Computed values

Br adsorbed on clean NiAl(110), coverage 13.0 nm⁻², periodic surface cell, 0.92 nm² in area by r2SCAN+rVV10 (remark: a rebuilt layer, which a real surface needn't reach; from a provisional projection) → mean ICOHP of the intact Al–Ni back bonds before modification, for surface Al bonded to 1 Br of the added atoms -1.42 eV, post-modification mean ICOHP of surviving back bonds to Ni at surface Al bonded to 1 added Br -1.53 eV